First-principles data

Al2PN (space group #115), on the lattice of Ga2PN; MACE-MPA-0 (machine-learned potential); K0: 84 GPa
barium metatitanate (space group #38); PBE+U; theoretical electronic band gap: 2.33 eV [measured: BaTiO3 (tetragonal perovskite): band gap = 3.2 eV (approximate value)]